First-principles data

Pb2Al3GaO8 (lead aluminum gallium oxide) (#1) | r2SCAN (remark: doubtful: it includes the strain energy of another functional's geometry) | energy of mixing from PbGa2O4 and PbAl2O4 in the Ama2 structure 3.319 meV/atom
Pb2AlGa3O8 (lead aluminum gallium oxide) (#1) | LDA | energy of mixing from PbGa2O4 and PbAl2O4 in the Ama2 structure 3.435 meV/atom